First-principles data

* NiIr3Si2 [P-4m2]: r2SCAN width of the photon-energy range with hyperbolic dispersion 0.00 eV, mean interband ε″ (800–2500 nm) 36
* La3Ni2Zn2 [C2/m]: r2SCAN width of the photon-energy range with hyperbolic dispersion 0.00 eV, mean interband ε″ (800–2500 nm) 41